Simulation summary

α-cristobalite SiO2(101) with 4.9 single silanols per nm², N atom (in a molecule with no bond to the surface; bonded to C and N; accepting an H bond from O) of intact adsorbed 1,2,4-triazole, coverage 0.61 per nm²
functional: PBEsol ΔSCF on r²SCAN+rVV10 geometries
remark: its lab check passed, but had no case like this
N 1s BE (vs. E_vac of the adsorbate-free surface, one-point calibration to experiment): 406.24 eV

bare (0001) β-Si₃N₄, surface N atom (bonded to 2 Si, and to C of the adsorbate; 0.4 Å below the adsorbate-free surface's top heavy atom) beside intact adsorbed CO, at a coverage of 0.67/nm²
functional: PBEsol ΔSCF on r²SCAN+rVV10 geometries
remark: its lab check passed, but had no case like this; the surface is metastable, as it has a lower form; less sure, as electrons probably drifted into a level that the hole pulls down
N 1s BE (vs. E_vac of the adsorbate-free surface, one-point calibration to experiment): 404.46 eV
ΔBE(N 1s) vs. the substrate peak: 1.65 eV